rev-vdW-DF2 predicts that half-Heusler ZrIrAs (110) (17.2 Å thin film) (remark: doubtful: it includes the strain energy of another functional's geometry) has a surface energy σ of 1.92 J/m2.

sX-LDA predicts that Li2AgAsS4 (100) [I-42m, #121] (5.5 Å thin film) has a theoretical E_g (direct) of 2.793 eV.

r2SCAN-L gives Na2ThF6 (11-20) [P-31m, #162] (11.3 Å thin film) an E_vac − E_CBM of 1.61 eV.

HISS gives ordered In0.2Ga0.8As0.2Sb0.8 (010) [Cm, #8] (6.5 Å thin film) a theoretical band gap E_g of 0.75 eV.

DFT-PBEsol gives a neutral Hf-on-Sc antisite in ScHf2Pt2 [P4/mbm, #127] (30-atom host supercell, chemical potentials taken from the elemental phases) a defect formation enthalpy ΔH_f of 0.30 eV.

WC predicts that Ta6Ru7 (10-11) [R-3m, #166] (13.1 Å thin film) has a density of electronic states g(E) within roughly 0.2 eV on either side of the Fermi level of 0.965 states/eV per atom.

DFT-PBEsol gives a neutral Cr-site vacancy in CrPt2Al [P4/mmm, #123] (32-atom host supercell, chemical potentials taken from the elemental phases) a defect formation enthalpy ΔH_f of 0.52 eV.

DFT (LDA) predicts that Ir4Rh6NiPt3 [P1, #1] has a density of electronic states g(E) within roughly 0.4 eV on either side of the Fermi level of 1.375 states/eV per atom.

r2SCAN+D3(BJ)-ATM gives a neutral Cd-site vacancy (site 2 of 5) in MgCd5STe5 [P3m1, #156] (simulation box of 36 atoms) (remark: doubtful) a net spin magnetisation per cell of 0.222 μB and a largest atomic spin magnetic moment of 0.046 μB.

DFT (LDA) gives Sc3RuCoAlGa3 [P-6, #174] a theoretical band gap E_g of 0.00 eV.

PET-OMat-S (machine-learned potential) gives a neutral N vacancy (next to 4 Hf and 2 V) in Hf3VCN3 [Amm2] (32-atom cell, from the pure elements) a defect formation enthalpy ΔH_f of 2.59 eV.

r2SCAN+rVV10 gives P substituting for Se (6-fold site) in a sheet of Bi2Se2Te (1 in 14) a largest atomic spin magnetic moment of 0.239 μB.

DFT-HSE06 predicts that CaPtCuGa2 (100) [P4/nmm, #129] (4.3 Å thin film) has a work function of 3.20 eV.

DFT-HSE06 gives Y-site Gd in Y2ScIn3Se6 [C2/m, #12] (1-in-6 replacement) a theoretical width of the largest electronic gap close to E_F of 1.021 eV, a net spin magnetisation per cell of 7 μB and a largest atomic spin magnetic moment of 7.040 μB.

GAM gives Ge-site Nb in orthorhombic germanium(II) selenide (with 6.25% niobium) a net spin magnetisation per cell of 3.001 μB and a largest atomic spin magnetic moment of 1.877 μB.

DFT-HSE06 predicts that Au-site Pd in Zr2AuAl2 [P4/mbm, #127] (1-in-8 replacement) has a density of electronic states g(E) within roughly 0.4 eV on either side of the Fermi level of 0.298 states/eV per atom.

DFT-r2SCAN predicts that S substituting for Se (site 1 of 2) in Y4ZnSe3 [I4/mmm] (1 in 12) has an a of 5.780 Å, a lattice parameter c of 11.53 Å, an avg. dopant–NN distance (6 neighbors) of 2.842 Å and an atomic volume change ΔΩ/Ω_0 of -0.767 %.

rev-vdW-DF2 gives the (001) surface of BaSrGe3 [Cmcm] (8.4 Å film) a work function of 3.27 eV.

DFT-r2SCAN predicts that Mg8SbAs3N2 [Amm2, #38] has a theoretical band gap E_g of 0.00 eV.

DFT-PBEsol gives Li substituting for Pd in Pt5Pd [P4/mmm] (1 in 4) an energy of substitution of -1.19 eV.

r2SCAN+D3(BJ)-ATM gives Si-site As in stannite Cu2ZnSiTe4 [I-42m, #121] (1-in-4 replacement) an energy of substitution of 0.89 eV.

DFT-HSE06 predicts that Ru substituting for Zr (8-fold site) in Mn5Si3-type Zr5Si3 [P63/mcm] (5% Ru) has a density of electronic states g(E) within roughly 0.4 eV on either side of the Fermi level of 0.430 states/eV per atom.

DFT-r2SCAN predicts that a (100) film of BaAuNiSn2 (about 9 Å thick (on the ordered crystal's own axes), with Si for the outermost Sn) has a density of electronic states g(E) within roughly 0.2 eV on either side of the Fermi level of 0.671 states/eV per atom.

DFT-PBEsol predicts that the (110) surface of Si2C [I41/amd] (6.9 Å film) has a work function of 5.09 eV.